crystal; space group; theory; result
rhombohedral ordered Al0.5Ga1.5O3; R3, No. 146; GFN1-xTB (tight binding); volume 10.3 Å³/atom
SrTaB4; P6/mmm; MACE-MPA-0 (machine-learned potential); bulk modulus 183 GPa